Computed values

Task: estimate the DFT (LDA) result for As substituting for Ge in SnGe (F-43m) (25% As) (remark: doubtful).
Answer: density of states within about 0.4 eV of the Fermi level 0.270 states/eV per atom

Task: estimate the DFT-HSE06 result for a freestanding sheet of ordered SnS0.25Se1.75 (Pm) (1 layer) (remark: doubtful).
Answer: ionization potential 6.57 eV

Task: estimate the DFT (LDA) result for a (110)-oriented surface of TiAl (titanium monoaluminide) (Pmmm) (7.1 Å film).
Answer: work function 4.38 eV

Q: What does DFT-PBE give for a sheet of CdSnCl6?
A: The electron affinity is 4.99 eV.

As measured, CdS (P63mc) has a longitudinal speed of sound of 4.47 km/s and a transverse speed of sound of 1.8 km/s (300 K). As measured, CdS (hexagonal, P63mc) has a Debye temperature of 215 K.
Task: estimate the DFT-PBEsol result for hawleyite (cadmium monosulfide).
Answer: longitudinal speed of sound in a polycrystal 4.195 km/s, transverse speed of sound in a polycrystal 1.896 km/s and elastic Debye temperature 218.3 K

Task: estimate the DFT-PBEsol result for the (010) surface of Ta2VW3 (Cmmm) (4.5 Å film).
Answer: surface energy 3.09 J/m²

Q: What does DFT-PBE give for a (10-10) thin film of WN (tungsten mononitride) (about 8 Å thick, with In for the outermost W)?
A: The mean distance to the nearest neighbour is 2.012 Å, the height between the outermost atoms is 7.698 Å and the distance from a replaced site to the nearest atom of the rest of the film is 2.365 Å.

Q: What does DFT-r2SCAN give for a neutral Al-on-Ti antisite in Ti2AlC MAX phase (P63/mmc) (32-atom cell)?
A: The density of states within about 0.4 eV of the Fermi level is 0.366 states/eV per atom.

Q: What does r2SCAN+D4 give for InGaSe2 (Pm)?
A: The theoretical widest gap near the Fermi level is 0.912 eV and the theoretical gap between filled and empty levels is 0.912 eV.

Q: What does PBE+D3(BJ) give for a freestanding sheet of 1T-platinum(IV) selenide (2 layers)?
A: The electron affinity is 4.57 eV.

Q: What does DFT-PBEsol give for the neutral Cu interstitial (Cu(i)) in Ce2O3 (dicerium trioxide) (P-3m1) (30-atom cell, Ce-rich)?
A: The formation energy is 3.66 eV.

Task: estimate the DFT-PBE result for the (11-20) ordered ZnSe0.5Te0.5 surface (P3m1) (8.3 Å film) (remark: doubtful: it includes the strain energy of another functional's geometry).
Answer: surface energy 0.18 J/m²

Task: estimate the DFT-PBEsol result for Si2CGe (R3m).
Answer: lattice constant a 3.512 Å, lattice constant c 17.70 Å, density 3.710 g/cm³, mean distance to the nearest neighbour 2.043 Å and shortest distance between two atoms 1.900 Å

Measurements on Ge (Fd-3m) find a longitudinal speed of sound of 5.295 km/s (cubic, 0 K), a transverse speed of sound of 3.207 km/s (cubic, 0 K) and a Debye temperature of 370 K (diamond).
Task: estimate the DFT-r2SCAN result for diamond-cubic Ge (Fd-3m).
Answer: longitudinal speed of sound in a polycrystal 5.260 km/s, transverse speed of sound in a polycrystal 3.236 km/s and elastic Debye temperature 374.7 K

Task: estimate the PET-MAD-S 1.6 (machine-learned potential) result for a substitutional Ga impurity at the Zn site (Ga(Zn)) (site 1 of 2) in ordered Mg0.5Zn0.5O (C2/m) (1 in 9).
Answer: substitution energy 0.52 eV

Q: What does r2SCAN+rVV10 give for the (110) InCr2 surface (I4/mmm) (4.3 Å film)?
A: The density of states within about 0.2 eV of the Fermi level is 0.756 states/eV per atom.